Simulation summary

r2SCAN+rVV10 predicts that CsRb2Cl3 (cesium rubidium chloride) in P-3m1 has a field gradient Vzz (Cs) of -3.87 ×10²¹ V/m², a field gradient's asymmetry (Cs) of 0.00, a quadrupole coupling size (Cs) of 0.321 MHz, a highest NQR line (Cs) of 0.069 MHz, a field gradient Vzz (Rb) of 0.73 ×10²¹ V/m² and a field gradient's asymmetry (Rb) of 0.00.